Compound & Case & Method & Remark & Solute binding energy relative to a substitutional site in bulk NiAl, negative if bound [eV] \\
\hline
Si substituting for Al at the Σ7 (321)[-111] symmetric tilt grain boundary in CsCl-type NiAl & substituting for Al 2.1 Å from the boundary plane, one solute atom per 0.92 nm² & r2SCAN & not checked against measurements & -0.16 \\